[PBEsol] Mg2Zn2Sn3GeO12 (R3, rhombohedral) (remark: doubtful: it includes the strain energy of another functional's geometry): ΔE_mix vs. R3 MgZnSn2O6 and R3 MgZnGe2O6 = 14.03 meV atom⁻¹